Simulation summary

r²SCAN+U gives K2Fe3(P2O7)2·2H2O (P21/c, no. 14) a K 3p electron count per atom (filled states) of 6.0, an occupied K 3p band center relative to the valence band maximum of -13.29 eV, a Fe 3d electron count per atom (filled states) of 6.2, an occupied Fe 3d band center relative to the valence band maximum of -3.38 eV, a H 1s electron count per atom (filled states) of 0.4 and an occupied H 1s band center relative to the valence band maximum of -8.76 eV.
r²SCAN+rVV10 gives BiGaSe3 (Ama2, no. 40) a Bi 6s electron count per atom (filled states) of 2.0, an occupied Bi 6s band center relative to the valence band maximum of -10.01 eV, a Bi 6p electron count per atom (filled states) of 2.3, a Ga 4s electron count per atom (filled states) of 1.1, an occupied Ga 4s band center relative to the valence band maximum of -7.05 eV and a Ga 4p electron count per atom (filled states) of 1.7.
r²SCAN+U predicts that Fe(SeO4)F (C2/c, no. 15) has a F 2p electron count per atom (filled states) of 5.7 and an occupied F 2p band center relative to the valence band maximum of -2.95 eV.
r²SCAN gives La7YAl8O24 (Pm-3m) a La 5d electron count per atom (filled states) of 1.1, an occupied La 5d band center relative to the valence band maximum of -2.72 eV, a La 4f electron count per atom (filled states) of 0.2, an occupied La 4f band center relative to the valence band maximum of -1.69 eV, an Y 4d electron count per atom (filled states) of 1.1 and an occupied Y 4d band center relative to the valence band maximum of -2.55 eV.
r²SCAN predicts that Sc6Zn2In (Immm, no. 71) has a Sc 3d electron count per atom (filled states) of 1.9, a centre of gravity of the occupied Sc 3d states with respect to the Fermi energy of -1.08 eV, a Zn 3d electron count per atom (filled states) of 9.9, a centre of gravity of the occupied Zn 3d states with respect to the Fermi energy of -7.25 eV, an In 5s electron count per atom (filled states) of 1.3 and a centre of gravity of the occupied In 5s states with respect to the Fermi energy of -5.87 eV.
r²SCAN+U gives Ca2Mn2O5 (Ima2, no. 46) a Mn 3d electron count per atom (filled states) of 5.0, a centre of gravity of the occupied Mn 3d states with respect to the Fermi energy of -4.18 eV, an O 2p electron count per atom (filled states) of 5.2 and a centre of gravity of the occupied O 2p states with respect to the Fermi energy of -3.79 eV.
r²SCAN+rVV10 gives NiP2S6 (C2, no. 5) a Ni 3d electron count per atom (filled states) of 8.5, an occupied Ni 3d band center relative to the valence band maximum of -2.73 eV, a P 3p electron count per atom (filled states) of 3.0, a S 3p electron count per atom (filled states) of 4.4 and an occupied S 3p band center relative to the valence band maximum of -2.84 eV.
r²SCAN+rVV10 gives Bi4CuTe7 (P-3m1, no. 164) a Bi 6s electron count per atom (filled states) of 1.9, a centre of gravity of the occupied Bi 6s states with respect to the Fermi energy of -10.92 eV, a Bi 6p electron count per atom (filled states) of 2.6, a Cu 3d electron count per atom (filled states) of 9.8, a centre of gravity of the occupied Cu 3d states with respect to the Fermi energy of -2.22 eV and a Te 5s electron count per atom (filled states) of 1.9.
r²SCAN predicts that Sc2SiP (Cmcm, no. 63) has a Sc 3d electron count per atom (filled states) of 1.9, a centre of gravity of the occupied Sc 3d states with respect to the Fermi energy of -2.36 eV, a Si 3p electron count per atom (filled states) of 3.1, a centre of gravity of the occupied Si 3p states with respect to the Fermi energy of -3.26 eV, a P 3p electron count per atom (filled states) of 4.1 and a centre of gravity of the occupied P 3p states with respect to the Fermi energy of -2.89 eV.
r²SCAN predicts that AgGa2Sn (C2/c, no. 15) has an Ag 4d electron count per atom (filled states) of 9.7, a centre of gravity of the occupied Ag 4d states with respect to the Fermi energy of -5.41 eV, a Ga 4s electron count per atom (filled states) of 1.3, a centre of gravity of the occupied Ga 4s states with respect to the Fermi energy of -5.84 eV, a Ga 4p electron count per atom (filled states) of 2.0 and a centre of gravity of the occupied Ga 4p states with respect to the Fermi energy of -3.84 eV.
r²SCAN gives Ta2CoP (Amm2, no. 38) a Ta 5d electron count per atom (filled states) of 4.1, a centre of gravity of the occupied Ta 5d states with respect to the Fermi energy of -2.88 eV, a Co 3d electron count per atom (filled states) of 7.9, a centre of gravity of the occupied Co 3d states with respect to the Fermi energy of -2.13 eV, a P 3p electron count per atom (filled states) of 3.6 and a centre of gravity of the occupied P 3p states with respect to the Fermi energy of -5.57 eV.
r²SCAN gives Cr3CP (Cmcm, no. 63) a Cr 3d electron count per atom (filled states) of 5.1, a centre of gravity of the occupied Cr 3d states with respect to the Fermi energy of -2.64 eV, a C 2p electron count per atom (filled states) of 3.3, a centre of gravity of the occupied C 2p states with respect to the Fermi energy of -4.55 eV, a P 3p electron count per atom (filled states) of 3.7 and a centre of gravity of the occupied P 3p states with respect to the Fermi energy of -4.93 eV.